Simulation summary

cubic diamond (C), substitutional Mo atom, N↑ − N↓ equivalent to 0 μB at q = +2 and 1 μB at q = +1 by r²SCAN (remark: a lower electronic state was found; one charge would lose its carrier to a band; such values missed their lab check) => emission linewidth at 0 K for electron capture by the +2 charge state 0.18 eV
monoclinic indium gallium zinc oxide InGaZnO$_{4}$ (space group P2/m), Hf-vacancy pair (Hf$_\text{In}$–V$_\text{O}$), with cation ordering, the In site having 6 O at 2.19 Å on average and the O site 1 Ga + 3 In at 2.15 Å on average, spin moment 1 μB at charge +2 and 0 μB at charge +1, metastable form taken at charge +1 by DD-r2SCAN (remark: one charge is never the lowest (negative U); the pair isn't bound at some charges; such values missed their lab check) => PL band width W(0 K) for hole capture by the +1 state 0.46 eV
4H-SiC, Cr substitutional on Si, Si(k) site, total magnetization 3 μ_B (q = -1) and 4 μ_B (q = -2) by r²SCAN (remark: one charge would lose its carrier to a band; such values missed their lab check) => PL band width W(0 K) for hole capture by the -2 state 0.36 eV
baddeleyite-type HfO$_{2}$, Tc substitutional on Hf, N↑ − N↓ equivalent to 3 μB at q = 0 and 2 μB at q = -1 by HSE (remark: the host also self-traps holes; such values missed their lab check) => PL band width W(0 K) for hole capture by the -1 state 0.53 eV
α-Al$_{2}$O$_{3}$ (space group R-3c), Rh substitutional on Al, N↑ − N↓ equivalent to 1 μB at q = +1 and 0 μB at q = 0 by HSE (remark: such values missed their lab check) => emission linewidth at 0 K for electron capture by the +1 charge state 0.71 eV
indium phosphide InP, Au substitutional on In, N↑ − N↓ equivalent to 1 μB at q = -1 and 0 μB at q = -2 by HISS (remark: such values missed their lab check) => emission linewidth at 0 K for electron capture by the -1 charge state 0.13 eV, PL band width W(0 K) for hole capture by the -2 state 0.13 eV
monoclinic hafnium zirconium oxide HfZrO$_{4}$ (space group Pc), O vacancy, on the O sublattice with 2 Hf and 2 Zr neighbours, average bond length 2.19 Å, total magnetization 0 μB for q = 0 and 1 μB for q = -1, in a metastable structure at q = 0 by DD-r2SCAN (remark: the host also self-traps holes; such values missed their lab check) => PL band width W(0 K) for hole capture by the -1 state 0.50 eV
α-quartz SiO$_{2}$, Pt interstitial, overall spin moment 1 μB when the defect charge is -1, 0 μB when it is -2, metastable arrangement when it is -1 by DD-r2SCAN (remark: one charge is never the lowest (negative U); such values missed their lab check) => emission linewidth at 0 K for electron capture by the -1 charge state 0.55 eV, PL band width W(0 K) for hole capture by the -2 state 0.53 eV
β-Si$_{3}$N$_{4}$, Os substitutional on Si, N↑ − N↓ equivalent to 1 μB at q = -5 and 0 μB at q = -6 by HISS (remark: an unsure charge correction; such values missed their lab check) => PL band width W(0 K) for hole capture by the -6 state 0.54 eV
gallium nitride GaN, Ir interstitial, N↑ − N↓ equivalent to 1 μB at q = +2 and 0 μB at q = +1 by r²SCAN (remark: one charge is never the lowest (negative U); such values missed their lab check) => emission linewidth at 0 K for electron capture by the +2 charge state 0.41 eV
cubic BAs (space group F-43m), vacancy of B, net spin 1 μB at charge -2 and 0 μB at charge -3 by DD-r2SCAN (remark: such values missed their lab check) => emission linewidth at 0 K for electron capture by the -2 charge state 0.13 eV
monoclinic Ga$_{2}$O$_{3}$, Ga vacancy, 4-fold O-coordinated Ga site, mean distance 1.84 Å, total magnetic moment 2 μB for q = -1 and 1 μB for q = -2, metastable configuration for q = -2 by DD-r2SCAN (remark: one charge is never the lowest (negative U); such values missed their lab check) => emission linewidth at 0 K for electron capture by the -1 charge state 0.59 eV
zinc blende SiGe (space group F-43m), B-vacancy pair (B$_\text{Ge}$–V$_\text{Si}$), ordered alloy, total magnetic moment 1 μB for q = 0 and 2 μB for q = -1 by DD-r2SCAN (remark: the spin is unsure; such values missed their lab check) => emission linewidth at 0 K for electron capture by the 0 charge state 0.09 eV, PL band width W(0 K) for hole capture by the -1 state 0.06 eV
m-ZrO$_{2}$, Zr vacancy, N↑ − N↓ equivalent to 1 μB at q = -3 and 0 μB at q = -4 by DD-r2SCAN (remark: one charge is never the lowest (negative U); such values missed their lab check) => emission linewidth at 0 K for electron capture by the -3 charge state 0.65 eV
Ge, substitutional Ir atom, N↑ − N↓ equivalent to 1 μB at q = 0 and 0 μB at q = -1 by HSE (remark: the spin is unsure; such values missed their lab check) => emission linewidth at 0 K for electron capture by the 0 charge state 0.09 eV, PL band width W(0 K) for hole capture by the -1 state 0.10 eV
Si, Sn-H pair (Sn$_\text{Si}$–H$_\text{i}$), overall spin moment 0 μB when the defect charge is +1, 1 μB when it is 0, metastable arrangement when it is 0 by HISS (remark: one charge is never the lowest (negative U); such values missed their lab check) => PL band width W(0 K) for hole capture by the 0 state 0.09 eV
hexagonal La2O3 (space group P-3m1), vacancy of O, on the O site with 4 La neighbours at a mean 2.39 Å, net spin 0 μB at charge +2 and 1 μB at charge +1, in a metastable form at charge +1 by r²SCAN (remark: the host also self-traps holes; such values missed their lab check) => PL band width W(0 K) for hole capture by the +1 state 0.43 eV